With DFT (PBEsol), we obtain for randomly placed Cu atoms on Mo sites in Mo (Im-3m) (6.0 per 100 lattice sites) a typical distance from Cu to the nearest Cu of 3.18 Å, a typical distance from Cu to the nearest Mo of 2.68 Å and a typical distance from Mo to the nearest Mo of 2.66 Å.